Computed values

HfZr3S6Se2 [R-3m] by HSE06 => electron effective mass 0.32 electron masses
trigonal CaSn$_2$Te$_3$ [No. 164], -2% biaxial strain in the (0001) plane by BEEF-vdW => electron effective mass 0.18 electron masses
orthorhombic C$_6$H$_5$I$_2$N [No. 19], +2% biaxial strain in the (010) plane, other dimensions held by rVV10 => electron effective mass 1.68 electron masses
monoclinic In$_2$SnF$_6$ [No. 12] by PBEsol => electron effective mass 0.52 electron masses
RbAlS2 [P42/m] by PBEsol => electron effective mass 0.42 electron masses
LuAlO3 [R3m] by HSE06 => electron effective mass 1.34 electron masses
monoclinic W$_3$Se$_3$S$_2$Te [No. 8], +6.75% shear strain between [100] and [010] by GFN1-xTB (tight binding) (remark: doubtful: it relaxed to a cell whose proportions differ from the given one's by over 8%) => electron effective mass 0.55 electron masses
monoclinic CsKO$_2$ [No. 15] by LAK => electron effective mass 1.01 electron masses
orthorhombic SrSnOSe$_2$ [No. 19] by PBEsol => electron effective mass 0.24 electron masses
tetragonal tungsten(VI) oxide [No. 129], +4.5% shear strain between [100] and [001] by vdW-DF3-opt2 (remark: doubtful) => electron effective mass 0.25 electron masses; vs observed: unstrained WO3 (P21/c): electron mass = 0.9 m_e (298 K, approximate value)
Sb2S3 [R-3c] by PBEsol (remark: doubtful: it relaxed to a cell whose proportions differ from the given one's by over 8%) => electron effective mass 0.20 electron masses
Mg2C3 [Pnnm] by revTPSS => electron effective mass 0.45 electron masses